LiNO3 [P6122], start: r²SCAN
functional: GW (G₀W₀@r²SCAN)
computed Eg: 8.94 eV

trigonal CdZnSnSbAsTe [P3m1]
functional: r²SCAN+rVV10
E_form: -0.22 eV/atom